an adsorbed Ga monomer on fully Cl-capped Si(111) (one Cl per topmost Si) was studied in r2SCAN+rVV10 (remark: may depend on the cell and k-mesh), where its distance to the closest Cl atom at the transition state for the easiest surface hop equals 2.59 Å, its adatom height at the transition state of the easiest hop, relative to the clean surface's outermost atom equals 1.51 Å and its absolute Hirshfeld spin moment of the adatom at the saddle point of the easiest hop equals 0.00 Bohr magnetons.